Calculated properties

beta-Ga$_2$O$_3$ (C2/m), Si-Be pair (Si$_{\mathrm{Ga}}$–Be$_{\mathrm{Ga}}$), charge 0, on the Ga site with 4 O at 1.84 to 1.87 Å, atom: O with 1 Si at 1.64 Å, 1 Be at 1.78 Å and 1 Ga at 2.02 Å, 1.6 Å from the defect | HSE06 ΔSCF on r2SCAN geometries (remark: such values missed their lab check) | core-level O 1s binding-energy shift (relative to the same site in the perfect crystal) 0.27 eV | core-level O 1s binding-energy shift (relative to the mean over O's sites in the perfect crystal) 0.40 eV
monoclinic (P21/c) HfO2 with N on 1.56% of the anion sites and H on 1.56% of the anion sites, stress-free, Hf32O62NH cell | DFT (LDA) (remark: not checked against measurements) | mean optical permittivity 5.04
rutile TiO$_2$ with 1 Ti replaced by La and 1 O by Cl in a supercell of 16 formula units, lowest-energy configuration found, relaxed to zero stress, space group Cm | r2SCAN+rVV10 (remark: not checked against measurements; the rutile cell can't hold a distortion that may lower it; its symmetry isn't settled) | effective coordination number of La 5.8 | largest displacement of La from its ideal site 0.30 Å | largest displacement of O from its ideal site 0.47 Å | largest displacement of Cl from its ideal site 0.15 Å
adsorbate-free Mo(110), band of the bend of CH bonded to two C and two Mo (mixed with the C-C stretch of CH bonded to two C and two Mo; the 3rd highest in wavenumber of 7 such; 2 modes per cell) at the reacting site before the step C5H5* → C5H4* + H* (earlier: Cp is adsorbed alone), cell area 1.1 nm² | DFT-PBEsol (remark: not checked against measurements) | infrared intensity (per cell, field normal to the surface) 0.2 km/mol
a Si dangling bond (backed by three Si) near the interface of HfO2 on Si(001), 0.6 Å into the Si from interface 1, the upper (001) face of Si against HfO2, total charge 0, reaction: Si-H + HF → Si-F + H2 | DFT-r2SCAN (remark: one path at one site in one model; not checked against measurements) | forward barrier 1.22 eV | reverse barrier 1.64 eV | reaction energy (final less initial state) -0.42 eV
Si-terminated IrSi(011) with Cl at the transition state for inward diffusion, b < a < c, Cl coverage 1.3 nm⁻², linking the lowest-energy adsorption site and the lowest-energy site no deeper than 2.15 Å | rev-vdW-DF2 (remark: a whole plane shifted sideways, so it may depend on the slab's size; the saddle leads to a state with a displaced host atom) | largest displacement of a host atom 1.35 Å | strain energy of the host lattice 3.88 eV
bare GaP(110) surface, etch step (*F)(*PF)GaF2 → the surface without it + GaF3(g) (GaF3 leaving; once the site has reacted with 3 F2), 1.25 nm² surface cell | r2SCAN+rVV10 (remark: not checked against measurements; it's only for a move to another site) | reaction energy (to the adsorbed products, before desorption) -0.03 eV
orthorhombic Hf0.5Zr0.5O2(100) on amorphous Al2O3, Zr atom (bonded to 6 O at 2.06 to 2.22 Å; 2.2 Å from the defect's centre; 1.4 Å into the orthorhombic Hf0.5Zr0.5O2 from the interface) at an O vacancy (charge 0; at the interface) in a stack | HSE06 ΔSCF (remark: atoms' shifts narrowly missed their lab check; one small model of the interface; the alloy is an ordered stand-in) | core-level Zr 3d binding-energy shift (relative to the mean line inside the orthorhombic Hf0.5Zr0.5O2 without the defect) -1.11 eV
a bilayer of GaSe-type Ga2SSe (S-Ga-Ga-Se from the bottom) on GaS with its upper layer shifted 1/6 of the cell's long diagonal from AbbA AbbA stacking, sites lettered from the bottom, anions in capitals, strained to a common lattice, AbbA BccB is at 1/3 | r2SCAN+rVV10 (remark: not checked against measurements) | energy relative to AbbA BccB stacking 41.97 meV per unit cell | interlayer spacing between the facing atomic planes 3.547 Å | electrostatic potential step (vacuum above minus below) 214.1 mV
added Hf atom in a-Ru$_{70}$Ta$_{30}$, starting positions at the largest voids, after relaxation, mean over sites | RPBE on r2SCAN geometries (remark: not checked against measurements; a learned potential made the glass) | solution energy (against bulk Hf) -0.56 eV | solution energy at the easiest hop's saddle (against bulk Hf) 1.45 eV
Zn$_2$SnO$_4$ (P4$_1$22), Be on the Zn site (Be$_{\mathrm{Zn}}$), Wyckoff 4a site, 6-fold coordinated by O, mean neighbour distance 2.13 Å | DFT-HSE06 | distance from the Be atom to its nearest neighbour, O (charge +2) 1.61 Å | displacement of the Be atom from the lattice site (charge +2) 0.63 Å | distance from the Be atom to its nearest neighbour, O (charge +1) 1.57 Å | displacement of the Be atom from the lattice site (charge +1) 0.84 Å | distance from the Be atom to its nearest neighbour, O (charge 0) 1.58 Å | displacement of the Be atom from the lattice site (charge 0) 0.73 Å
sixth intermediate in the aqueous cleavage of the Si-O bond of Si(NH2)2(OH)-OSiH3 (a cluster model of silicon oxynitride) by HF with HCl, 3 further explicit waters, etchant at 1 mol/L, its parts already together, associative path; at this point: adduct | B3LYP-D4/C-PCM | Si-O distance (bond to the leaving group) 1.940 Å | Si-F distance (new bond) 1.698 Å | angle between the new bond and the bond to the leaving group 82 degrees
Si-N cleavage reaction in the SiN_x wet etch by aqueous HF (model cluster Si(NH$_2$)$_2$(OH)-NHSiH$_3$), 1 extra explicit H2O, etchant concentration 1 mol/L, stepwise via adduct | ωB97M-V/SMD//B3LYP-D4 (remark: this method missed its lab check; the change with temperature is unreliable; probably overstates the barrier, as another protonated group would leave first; ωB97M-V's Si-N barriers are far below those from measured etch rates) | Gibbs energy barrier at 80 °C (largest rise from the reactants or any minimum reached first) 78.2 kJ/mol | log10 of the Eyring rate per bond in s⁻¹ (80 °C, 1 mol/L of etchant) 1.3
iridium at the coincidence-lattice interface of copper (111) with the nitrogen-terminated (111) face of TiN, Γ = 1/0.66 atoms/nm², 4:3 interface supercell, twisted by 30°, TiN lattice strained -2.4% and -2.4% | DFT-r2SCAN (remark: not checked against measurements; an idealized interface, with no sites tried inside the TiN) | segregation energy from a substitutional site in bulk Cu (negative if bound) (most stable site) 0.02 eV
aqueous-phase reaction of HF$_2$⁻ with the hydrogen-terminated Si9 cluster of Si(100) that cleaves the SiH-Si bond under the surface dimer, microsolvated by 3 extra waters, 1 mol/L etchant, associative route, not the most favorable path found | ωB97M-V/C-PCM//B3LYP-D4 (remark: this method missed its lab check; rough, as a constrained structure stands in for a saddle) | Gibbs energy barrier at 25 °C (largest rise from the reactants or any minimum reached first) 110.9 kJ/mol
fluorinated monoclinic HfO$_2$(001) surface with 7.6 bridging fluorine atoms per square nanometre, recoil ejection of Hf from the surface, kick 25° from the outward normal at a random open azimuth to the Hf atom, which has 4 Hf-O and 2 Hf-F bonds to the surface and lies 1.13 Å below the highest atom, 1.06 nm² cell at 0 K, one trajectory after a recoil of 30.67 eV, the departing fragment being the kicked atoms with any ligands that hung on them, less any that have broken away | r2SCAN molecular dynamics (remark: may be off, as the trajectory didn't conserve energy well) | kinetic energy of the departing fragment along the normal (at 10.81 fs) 23.27 eV | kinetic energy of the departing fragment along the normal (at 20.74 fs) 21.15 eV | kinetic energy of the departing fragment along the normal (at 31.24 fs) 18.31 eV | kinetic energy of the departing fragment along the normal (at 42.74 fs) 14.49 eV | kinetic energy of the departing fragment along the normal (at 57.71 fs) 10.55 eV | kinetic energy of the departing fragment along the normal (at 72.68 fs) 6.80 eV
TiO$_2$ (anatase, 16 f.u.) with Ti partially replaced by 1 La and 1 P, relaxed to zero stress, lowest-energy configuration sampled, SG P1, axes as in ideal anatase, a ≤ b | PBEsol on r2SCAN+rVV10 geometries (remark: not checked against measurements) | mean Born effective charge of Ti along a 6.59 e | mean Born effective charge of Ti along b 5.75 e | mean Born effective charge of Ti along c 5.23 e | mean Born effective charge of La along a 3.55 e | mean Born effective charge of La along b 4.99 e | mean Born effective charge of La along c 5.37 e
B1 MgO, Na-N pair (Na$_{\mathrm{Mg}}$–N$_{\mathrm{O}}$), charge -1, spin 1/2, about C4v symmetry, nucleus: O with 6 Mg at 2.09 to 2.14 Å, 2.94 Å from the atom with the most spin, mean of 4 alike | DFT-HSE06 | principal ¹⁷O hyperfine value (smallest in size) -1.72 MHz | principal ¹⁷O hyperfine value (middle in size) -1.74 MHz | principal ¹⁷O hyperfine value (largest in size) -11.0 MHz | core-polarization part of the isotropic ¹⁷O hyperfine coupling 2.28 MHz
monoclinic ZrO$_2$, Bi on the Zr site (Bi$_{\mathrm{Zr}}$), total magnetization (μB): 1 for q = 0, 0 for q = -1 | DFT-HSE06 (remark: one charge is never the lowest (negative U); the host also self-traps holes; such values missed their lab check) | emission width at 0 K (hole capture at charge -1) 0.53 eV
sapphire (Al$_2$O$_3$), Os on the Al site (Os$_{\mathrm{Al}}$), q = -2, S = 1/2, approximately C1 symmetry | PBEsol on HSE06 geometries (remark: this charge is never the stable one) | net spin on all the Al atoms 0.08 electrons | net spin on all the O atoms 0.36 electrons | net spin on all the Os atoms 0.56 electrons
reaction cyclo[C(CH3)(Si)CHCHCHCH]* → (MeCp)* + Si* on Sc/Si-terminated ScSi(010) (axes c < a < b) | harmonic transition-state theory on rev-vdW-DF2 (remark: this method missed its lab check on barriers) | log10 of the forward rate constant in s⁻¹ (200 °C) 10.7 | log10 of the forward rate constant in s⁻¹ (300 °C) 11.0 | log10 of the forward rate constant in s⁻¹ (400 °C) 11.2 | log10 of the backward rate constant in s⁻¹ (300 °C, per site at unit coverages) -2.9
water-phase oxidation of Si-Si in the silicon model cluster SiH(OH)$_2$-SiH$_3$ by H$_2$O$_2$ with the F⁻ anion, microsolvated by 3 additional waters, 1 M etchant with its components preassociated, oxidation via a stepwise route | r2SCAN-D4/SMD//B3LYP-D4 (remark: this method missed its lab check) | Gibbs energy of the reactant complex relative to the separated reactants (25 °C) -6.4 kJ/mol | Gibbs energy of the first transition state relative to the separated reactants (Si-O forms and H transfer, 25 °C) 47.2 kJ/mol | Gibbs energy of the intermediate relative to the separated reactants (adduct, 25 °C) 43.1 kJ/mol | Gibbs energy of the second transition state relative to the separated reactants (Si-O forms, Si-Si breaks, O-O breaks and 2 H transfers, 25 °C) 23.8 kJ/mol | Gibbs energy of the product complex relative to the separated reactants (25 °C) -539.5 kJ/mol
bare TiN(100), one impact of a neutral 50 eV Ar atom, incident along the normal, aimed at a point 0.1 Å from the middle of the widest gap between the top atoms, on a line that passes 1.40 Å from N at the top and 1.58 Å from N at the top, slab at 0 K, depths below the host's highest atom, negative above it | r2SCAN molecular dynamics (remark: one trajectory, not a mean) | depth of the projectile (at 29.7 fs) 0.03 Å | depth of the projectile (at 94.5 fs) 0.28 Å | depth of the projectile (at 137.8 fs) -1.58 Å | depth of the projectile (at 159.8 fs) -2.87 Å | depth of the projectile (at 190.6 fs) -4.78 Å
amorphous SiO$_2$ surface carrying 4.1 × 10¹⁴ OH/cm², band of the antisymmetric C-H stretch of CH3 bonded to N (mixed with the antisymmetric C-H stretch of CH3 bonded to C; the higher in wavenumber of 2 such; 2 modes per cell) at the reacting site before the step (O)2Hf(NEtMe)2* + H2O → (O)2Hf(NEtMe)(OH)* + HNEtMe (earlier: Hf(NEtMe)4 binds at O-H and loses NEtMe as HNEtMe, then the grafted group loses NEtMe as HNEtMe to another O-H), cell area 1.5 nm² | r2SCAN+rVV10 (remark: one small patch, and a learned potential made the glass) | mean length of the stretching bonds 1.093 Å | Cartesian force constant between the bond's two atoms (along the bond) 29.8 eV/Å² | share of the named motion in the band 77 %